DFT results

Calculations on Ta incorporated on the Ti sublattice (Ta_Ti) (site 3 of 4) in monoclinic ordered Zr0.5Ti0.5Si [Pm, no. 6] (Ta doping level: 12.5%) with PBEsol (remark: doubtful: the average over energy may be far from the value at the Fermi level itself, and can even change the other way) yield an electronic density of states near the Fermi level (within about 0.4 eV) of 0.366 states/eV per atom.
With PBEsol, we obtain for NaAgF2 [Pm] a cell parameter a of 5.754 Å, a unit-cell parameter b of 3.250 Å, a c of 8.607 Å and a β (conventional cell) of 90.77 deg.
Calculations on a cuprite-type silver oxide(1 1 1) slab (slab thickness = 10.9 Å) with PBE+D3(BJ) yield a calculated minimum direct band gap of 0.408 eV. In experiments on bulk Ag2O (Pn-3m), the band gap is 1.2 eV (300 K).
Calculations on a (010) film of ordered Sc0.25In0.5Al0.25N (slab thickness of about 8 Å, indexed in the ordered cell, N atoms nearest the surface replaced with P) with PBEsol yield an EA of 4.42 eV.
With LAK, we obtain for a monoclinic ordered Ga1.5Al1.5As1.5Sb0.5Bi(0 1 0) slab [Cm, no. 8] (slab thickness = 12.8 Å) an EA of 3.68 eV.
With r²SCAN, we obtain for a hexagonal ThNiIn(10-10) slab [P-62m, no. 189] (slab thickness = 6.3 Å) a mean nearest-neighbour (NN) spacing of 2.755 Å, a film thickness measured between the outermost atomic centers of 4.951 Å and a shortest nearest-neighbor distance of 2.625 Å.
With HSE06@PBE, we obtain for a rutile tin dioxide(0 0 1) slab [P42/mnm, no. 136] (slab thickness = 9.7 Å) a calculated minimum direct band gap of 2.017 eV. When SnO2 (P42/mnm) is measured, the band gap is 3.6 eV (n-type).
Calculations on a hexagonal vanadium disilicide(0001) slab (slab thickness = 12.6 Å) with r²SCAN yield a net magnetization of 0.22 Bohr magnetons per atom.
Calculations on a tetragonal yttrium oxyfluoride(1 0 0) slab [P4/nmm, no. 129] (slab thickness = 5.7 Å) with LDA yield a valence band maximum below the vacuum level of 4.98 eV.
With r²SCAN+rVV10, we obtain for rhombohedral ZrSn3O8 [R-3, no. 148] a bulk modulus K of 240 GPa.
With AM05, we obtain for orthorhombic Ag6SnSb [Pmm2, no. 25] an electronic density of states near the Fermi level (within about 0.4 eV) of 0.268 states/eV per atom.
Calculations on the (10-10) surface of wurtzite ZnO [P63mc] (5.6 Å film) with HSE06@PBE yield a calculated E_gap of 3.00 eV. As measured, bulk ZnO (P63mc) has a band gap of 3.4 eV (0 K).
Calculations on a sheet of MoS2 with rSCAN yield a valence band maximum below the vacuum level of 6.18 eV.
With PBE, we obtain for the (100) surface of Pb5S4Se [C2/m] (12.3 Å film) a mean nearest-neighbour (NN) spacing of 2.798 Å, a film thickness measured between the outermost atomic centers of 10.92 Å and a shortest nearest-neighbor distance of 2.704 Å.
With WC, we obtain for the (0 0 1) surface of cubic Zr (zirconium) [Fm-3m, no. 225] (slab thickness = 11.2 Å) a vacuum work function of 3.93 eV. In experiments on Zr (phase not stated), the work function is 4.12 eV (thermal work function, thermionic).
With PET-OMAD-S (machine-learned potential), we obtain for an orthorhombic HfTa2Nb2C5(0 1 0) slab [Imm2, no. 44] (slab thickness = 6.7 Å) a γ_surf of 1.68 J/m^2.
With PBEsol, we obtain for In incorporated on the Pb sublattice (In_Pb) in matlockite (PbFCl) (-1.5% equibiaxial strain parallel to (001), In doping level 25%) (remark: doubtful) a total magnetic moment per cell of 0.364 Bohr magnetons and a largest atomic spin magnetic moment of 0.117 Bohr magnetons.
Calculations on orthorhombic ordered AlP0.5As0.25Sb0.25 [Pmm2, no. 25] with PBE yield a density ρ of 3.222 g/cm^3, a mean nearest-neighbour (NN) spacing of 2.453 Å, a cell parameter a of 4.057 Å, a unit-cell parameter b of 8.123 Å, a c of 5.732 Å and an average distance d_avg from Al to the 4 nearest atoms of 2.488 Å.
With PBEsol, we obtain for LaNi4Pt [Cmmm] a ΔHf of -0.42 eV atom⁻¹.
With PET-OMAD-S (machine-learned potential), we obtain for orthorhombic ordered GaP0.5As0.5 [Pmn21, no. 31] an average volume per atom of 21.3 A^3/atom.
Calculations on the (0001) surface of InCu3O2 [R-3m] (6.5 Å film) with PBE+U (remark: doubtful: it includes the strain energy of another functional's geometry) yield a γ_surf of 0.16 J/m^2.
With LDA, we obtain for a sheet of monoclinic Sb6STe8 [C2/m, no. 12] (2-layer-thick film) an EA of 4.40 eV.
With SCAN, we obtain for Bi substituting for Nb (site 1 of 3) in TaNb5N6 [R32] (20% Bi) an electronic density of states near the Fermi level (within about 0.4 eV) of 0.313 states/eV per atom.
Calculations on a cubic TiPtSi(1 1 0) slab [F-43m, no. 216] (slab thickness = 8.3 Å) with HSEsol yield an EA of 3.99 eV.